Calculated properties

DD-PBE0 on HSE06 geometries run on cubic diamond (C), complex formed by a boron substitutional and a nitrogen substitutional, charge -1, spin 1/2, about Cs symmetry, nucleus: C with 3 C at 1.48 Å, with the most spin finished: A_iso(¹³C) = 186 MHz, dipolar part of the ¹³C hyperfine interaction, (A∥ − A_iso)/2 = 60.2 MHz, site spin magnetisation (Voronoi-cell integration) = 0.506 electrons
r2SCAN on HSE06 geometries run on 4H-SiC (No. 186), complex formed by a chlorine dopant on a carbon site and a vanadium dopant on a silicon site, 4H polytype, charge -1, spin 3/2, on the hexagonal site of C and the hexagonal site of Si, about Cs symmetry, nucleus: C with 3 Si at 1.83 to 1.84 Å and 1 V at 1.99 Å, 1.99 Å from the atom with the most spin, mean of 3 alike (remark: in a test radical the isotropic part was over 25% off the all-electron value) finished: A_iso(¹³C) = -7.94 MHz, dipolar part of the ¹³C hyperfine interaction, (A∥ − A_iso)/2 = -0.56 MHz